At the rVV10 level, Hf₄S₃Se₃Te₂ (P3m1, trigonal) shows a lowest optical-branch frequency at the BZ center (negative for an imaginary mode) of 11.46 cm-1. According to hybrid DFT (HSE06), ZnCd₄Se₂Te₃ (R3m, rhombohedral) (at the lattice parameters of Hg₄ZnSe₂Te₃) has a calculated min. direct gap of 0.964 eV. According to rSCAN, LiRhSe2 (R3m) has a calculated min. direct gap of 1.228 eV. According to AM05, Nb₂SrCa₃O₉ (P3̄m1, trigonal) has an atomic volume of 15 Å3/atom. At the DFT (r2SCAN) level, Ba3Ti2O7 (Fmm2) (at 2.5 GPa) shows an ε_s of 51. According to vdW-DF-C09, PdSi₂ (Fm3̄m, cubic) (at the lattice parameters of NiSi₂) has an average DOS within approximately ±0.2 eV of the Fermi level of 0.272 states/eV per atom and an average band velocity magnitude at E_F of 6.753 10⁵ m/s. According to DFT (r2SCAN), InGaAl4N6 (P3m1) has a harmonic average of the effective mass of holes over crystal directions of 0.803 m_e. According to DFT (r2SCAN), BiInY₆O₂ (Fm3̄m, cubic) has a formation enthalpy of -1.5 eV/atom. At the PBEsol+D3 level, SBr (Aea2) (at 6 GPa) shows a calculated min. direct gap of 1.475 eV. At the DFT (LDA) level, In₄SrBaO₈ (Pm, monoclinic) shows a calculated E_gap of 2.0 eV. According to DFT-PBEsol, γ′-Co₃Ti has a formation enthalpy of -0.3 eV/atom. According to PBEsol+DMFT, MoWTi₂C₄ (P2/m, monoclinic) has a long-time d-shell moment in the paramagnet (maximum over sites) of 0.062 μ_B, a maximum equal-time d-shell moment of 1.726 μ_B and a ratio of the quasiparticle effective mass to the band mass of 1.059. At the DFT (r2SCAN) level, Bi₃YO₄Se₂ (Amm2, orthorhombic) ((001) biaxial strain, ε = -0.5%) shows an atomic volume of 18 Å3/atom. According to DFT-PBEsol, Li₅HF₄ (R3̄m, rhombohedral) has a conduction-band effective mass of 0.73 m_e. According to HSE06+BSE, ZrLi₄S₄ (I4̄2m, tetragonal) has a lowest direct exciton binding energy of 1.223 eV, an optical gap (lowest bright exciton) of 3.328 eV and a refractive index n at 589 nm with electron-hole interaction of 2.211. According to BEEF-vdW, WMo₂Hf₃N₆ (R32, rhombohedral) has an average DOS within approximately ±0.4 eV of the Fermi level of 0.439 states/eV per atom. At the hybrid DFT (HSE06) level, Ga₂InP₂As (I4̄m2, tetragonal) shows a calculated E_gap of 1.6 eV. According to vdW-DF2, AuLiH₂ (R3̄m, rhombohedral) ([112̄0] axis strained by -3%, remaining dimensions unchanged) (remark: without LO-TO splitting) has an ω_max(Γ) of 1910 cm-1. At the DFT-PBEsol level, Sn₄Cu₂In (R3̄m, rhombohedral) ((112̄0) biaxial strain, ε = +2%) shows a calculated E_gap of 0.0 eV. According to MACE-MPA-0+D3(BJ) (machine-learned potential), Ti₂BiKO₆ (P4mm, tetragonal) has an atomic volume of 12 Å3/atom. At the DFT-PBEsol level, Zr₂HfY (P4/mmm, tetragonal) shows a mass per unit volume of 7.909 g/cc, an average nearest-neighbor distance ⟨d_NN⟩ of 3.213 Å, a lattice constant a of 4.574 Å, a unit cell dimension c of 4.515 Å and an average nearest-neighbor distance at the 12-coordinate Y site of 3.220 Å. According to r2SCAN+D4, RbBeCl3 (Cmc21) has an atomic volume of 26 Å3/atom. At the PET-OMat-S (machine-learned potential) level, Pd3HgO6 (Cmmm) shows a shear modulus (VRH average) of 58.09 GPa, a VRH Young's modulus of 156.0 GPa, a Poisson's ratio (Hill) of 0.342, a polycrystalline longitudinal elastic wave velocity v_l of 5.356 km s⁻¹, a transverse elastic wave velocity in the polycrystal of 2.622 km s⁻¹ and a Debye temperature from elastic wave velocities of 381.9 K. According to rVV10, MoHfSe₂Te₂ (P3̄m1, trigonal) has a lowest optical-branch frequency at the BZ center (negative for an imaginary mode) of 23.68 cm-1. According to DFT (r2SCAN), Cu₄Sc₄O₄SSe₃ (P4mm, tetragonal) has a formation enthalpy of -2.0 eV/atom. At the DFT (r2SCAN) level, Hf₃ON (R3m, rhombohedral) (remark: doubtful: two programs disagree under PBEsol) shows a unit cell dimension c of 23.26 Å. According to DFT-PBEsol, Au₃N (Pm3̄m, cubic) (remark: without LO-TO splitting) has an ω_max(Γ) of 455 cm-1. At the hybrid DFT (HSE06) level, FeB₂ (Pmmn, orthorhombic) (at the lattice parameters of RuB₂) shows an average DOS within approximately ±0.2 eV of the Fermi level of 0.110 states/eV per atom. As measured, ZrSi (B27, Pnma) has a band gap of 0 eV (metallic, no gap). According to SOGGA, β-ZrSi (Cmcm, orthorhombic) has a calculated E_gap of 0.0 eV. According to SOGGA, InSc₂YN₄ (P4/mmm, tetragonal) (remark: doubtful) has a harmonic average of the effective mass of holes over crystal directions of 0.545 m_e. According to rVV10, ZnSnSeTe (Pm, monoclinic) has an atomic volume of 31 Å3/atom. At the SCAN+rVV10 level, HgBe5S3Se3 (P3m1) shows an atomic volume of 17 Å3/atom.